Formula & Space group & Functional & Result \\
\hline
monoclinic AmMoO5 & P21/c, monoclinic & r²SCAN & saturation magnetic polarisation Js 0.59 T \\
tetragonal Y2FePt9 & P4/mmm, tetragonal & r²SCAN & saturation magnetic polarisation Js 0.31 T; spin polarisation at the Fermi level -2 % \\
cubic Ni3Zn & Pm-3m, cubic & r²SCAN & saturation magnetic polarisation Js 0.39 T; spin polarisation at the Fermi level -57 % \\
trigonal KLiRuF6 & P312, trigonal & r²SCAN & saturation magnetic polarisation Js 0.17 T \\
CeBiCl6 & C2/m & r²SCAN+rVV10 & saturation magnetic polarisation Js 0.048 T \\
tetragonal CoRh3Zn2 & P4/mmm, tetragonal & r²SCAN & saturation magnetic polarisation Js 0.60 T; spin polarisation at the Fermi level -36 % \\
tetragonal CuMnS2 & I-42d, tetragonal & r²SCAN & saturation magnetic polarisation Js 0.62 T; spin polarisation at the Fermi level 100 % \\
tetragonal LaZrGe & I4/mmm, tetragonal & r²SCAN & saturation magnetic polarisation Js 0.24 T; spin polarisation at the Fermi level 16 % \\
A15 Nb3Au & - & r²SCAN & saturation magnetic polarisation Js 0.11 T; spin polarisation at the Fermi level 14 % \\
tetragonal Mn2Co4GaAl & P4/mmm, tetragonal & r²SCAN & saturation magnetic polarisation Js 1.09 T; spin polarisation at the Fermi level 22 % \\
monoclinic Cs3TlPu2Cl9 & C2/m, monoclinic & r²SCAN+U & saturation magnetic polarisation Js 0.23 T; spin polarisation at the Fermi level 100 % \\
orthorhombic V2Ru3Rh3 & Pmmm, orthorhombic & r²SCAN & saturation magnetic polarisation Js 0.030 T; spin polarisation at the Fermi level -2 % \\
orthorhombic CaLa3Ga2 & Pmc21, orthorhombic & r²SCAN & saturation magnetic polarisation Js 0.047 T; spin polarisation at the Fermi level 33 % \\
Fe2Ni & Immm & r²SCAN & saturation magnetic polarisation Js 2.19 T; spin polarisation at the Fermi level -52 % \\
monoclinic BaSr3Au2 & C2/m, monoclinic & r²SCAN & saturation magnetic polarisation Js 0.010 T; spin polarisation at the Fermi level -9 % \\
orthorhombic Sr3MgGa3 & Cmcm, orthorhombic & r²SCAN & saturation magnetic polarisation Js 0.004 T; spin polarisation at the Fermi level -25 % \\